Computed values

r2SCAN and PBEsol+U run on BaFeAsF [P4/nmm] finished: frequency of the strongest IR mode = 276 cm^-1, integrated IR intensity (strongest peak) = 313 km/mol, total IR intensity = 876 km/mol
r2SCAN+rVV10 and r2SCAN run on triclinic C10H10O6 [P-1] finished: frequency of the strongest IR mode = 2825 cm^-1, integrated IR intensity (strongest peak) = 6248 km/mol, total IR intensity = 12134 km/mol, highest infrared-active longitudinal optical mode frequency = 3227 cm^-1